According to LAK on r²SCAN geometries, an O atom (bonded to 3 Ga; 3.94 Å from the defect) at interstitial H (charge -1; as H on metal; nearest metals Zn at 1.8 Å, In at 1.9 Å, Ga at 2.6 Å, Zn at 2.7 Å and Ga at 3.4 Å) in amorphous InGaZnO4 of low density (5.53 g/cm³) (remark: such values missed their lab check; a learned potential made the glass; usually not the lowest form at this charge) has a ¹⁷O NMR quadrupolar coupling parameter C_Q of 4.53 MHz.